Calculated properties

r²SCAN gives Cr2SiB2 (Cmmm) a density of 5.83 g/cm³, an energy above competing phases of 31 meV/atom, a cohesive energy of 5.11 eV/atom and a states at Fermi level of 0.29 per eV per atom.